Simulation summary

| compound | symmetry | case | method | result |
|---|---|---|---|---|
| cubic V3Al | Pm-3n | - | GGA-PBE | ΔHf -0.1 eV atom⁻¹ |
| ZrNCl | - | two-dimensional crystal, +0.75% in-plane uniaxial strain perpendicular to the shortest lattice vector | GGA-PBEsol | calculated bandgap 1.9 eV |